a-InGaZnO4 at a low density of 5.24 g/cm³, In atom (neighbours O at 2.01, 2.06, 2.06 and 2.15 Å; nearest metal Zn at 3.00 Å; 5.1 Å from the defect) at an O vacancy (charge +1; the missing O was bonded to 2 Ga and 2 Zn; nearest metals Ga at 1.7 Å, Ga at 1.9 Å, Zn at 2.5 Å, Zn at 3.3 Å and Zn at 3.7 Å) | HSE06 on r2SCAN geometries (remark: a learned potential made the glass; this form is never the stable one in HSE06) | local s spin magnetization inside the PAW sphere 0.005 electrons | on-site p spin magnetisation within the PAW radius 0.005 electrons | d contribution to the atomic spin moment inside the PAW sphere 0.001 electrons